| crystal | symmetry | method | theoretical electronic band gap E_g with SOC included [eV] |
|---|---|---|---|
| Rb2Pa2UTe6 | C2/m | r²SCAN+rVV10 | 0.00 |